Simulation summary

When Ca2IrZn3 (P6_3/mmc) is calculated with r²SCAN, the electrons per atom (filled shells, Ir 5d) is 8.7, the band centre from the Fermi level (filled shells, Ir 5d) is -2.21 eV, the electrons per atom (filled shells, Zn 3d) is 10 and the band centre from the Fermi level (filled shells, Zn 3d) is -7.30 eV.